Simulation summary

| compound | space group | functional | result |
|---|---|---|---|
| Sn3PO4F3 | R3 | r2SCAN meta-GGA | K0 18 GPa |
| Ni8In2Se | P4/mmm | HSE06 hybrid DFT | calculated SOC-corrected band gap 0.00 eV |
| Ca2PdGa10 | I4/mmm | r2SCAN meta-GGA | colour parameter L* 83; CIELAB a* -2; b* (CIELAB color) 1; chroma in the CIE L*a*b* colour space 2 |
| Tc2NiCsO8 | P-1 | r2SCAN+U | Cs 5p orbital occupancy per atom 6.0; centre of gravity of the occupied Cs 5p states with respect to the Fermi energy -8.82 eV; Ni 3d orbital occupancy per atom 8.2; centre of gravity of the occupied Ni 3d states with respect to the Fermi energy -4.50 eV; Tc 4d orbital occupancy per atom 4.3; centre of gravity of the occupied Tc 4d states with respect to the Fermi energy -7.26 eV |
| Cu3Pt6Ti | P21/m | r2SCAN meta-GGA | mean Bader atomic volume of titanium 8.6 Å3; mean Bader atomic volume of platinum 17.1 Å3; mean Bader atomic volume of copper 10.4 Å3 |
| AgBa2O2Br | R-3m | r2SCAN+rVV10 | DOS effective mass md* of the conduction band 2.4 m0; effective density of states at the conduction band edge at 300 K 9.5e+19 cm⁻³; ΔE to next CB 1.55 eV; hole effective mass 6.3 m0; hole density-of-states effective mass 15 m0; valence band effective density of states Nv at 300 K 1.5e+21 cm⁻³ |
| IrSnCa2O6 | P21/c | r2SCAN shifted to the HSE06 gap | calculated absorption edge offset above Eg 0.05 eV; absorption threshold for vertical transitions at α = 10 μm⁻¹ 1.77 eV; maximum theoretical PV efficiency for a 0.5-micrometer-thick absorber (direct absorption only) 23.3 % |
| NiCeP2 | I-4m2 | r2SCAN meta-GGA | centre of gravity of the occupied P 3p states with respect to the Fermi energy -3.79 eV |
| Al3MnY2 | P63/mmc | r2SCAN meta-GGA | ρλ product along the least favorable axis 22.6 ×10⁻¹⁶ Ω m²; current spin polarization 33 % |
| MnMg14CaO16 | P4/mmm | r2SCAN+U | elastic stiffness C11 296 GPa; elastic stiffness C12 95.5 GPa; elastic stiffness C13 93.4 GPa; elastic stiffness C33 290 GPa; elastic stiffness C44 138 GPa; elastic stiffness C66 140 GPa |
| Cr2CaRb3Br9 | P-3m1 | HSE06 hybrid DFT | calculated min. direct gap 1.58 eV |
| BaSrNF | R3m | HSE06 hybrid DFT | calculated min. direct gap 2.98 eV; calculated SOC-corrected band gap 2.78 eV |